Simulation summary

Task: estimate the r2SCAN+rVV10 result for the band of the Si-O stretch of OH bonded to Si (mixed with the motion of the slab's own bonds; the higher in wavenumber of 2 such; one mode per cell) at the reacting site after the step Ge-O-H* + HfCl4 → Ge-O-HfCl3* + HCl (earlier: GeCl4 binds at O-H and loses Cl as HCl, then H2O replaces the grafted group's Cl with OH, releasing HCl (three times)) on α-cristobalite SiO2(101) slab bearing 4.9 single silanols (≡Si-OH) per square nanometer of surface (1.6 nm² cell) (remark: not checked against measurements; the product may have lower forms).
Answer: IR intensity per cell from the dynamic dipole normal to the surface 19 km/mol